With rev-vdW-DF2, we obtain for CH2C(O)CHC(CH2)O* + O* → CH2C(O)CHC(CH)O* + OH* on Mo(111) (remark: this method missed its lab check) an activation barrier from the separately adsorbed reactants of 1.37 eV.

With RPBE//rev-vdW-DF2, we obtain for the elementary step cyclo[C(CH(CH3)2)CH(O)CHC(CH2)CHCH]* + O* -> cyclo[C(C(CH3)2)CH(O)CHC(CH2)CHCH]* + OH* on the Ru(0001) surface an activation barrier from the separately adsorbed reactants of 1.57 eV.